First-principles data

- Rb2BrCl4 (space group P21/m): r2SCAN+rVV10 computed E_gap 0.0 eV
- Hf2Se3S3 (space group Pm): HSE06 computed E_gap 1.3 eV
- AlSbSeCl4 (space group I-4): r2SCAN+rVV10 computed E_gap 2.7 eV
- KCuBr3 (space group P21/c): HSE06 computed E_gap 2.1 eV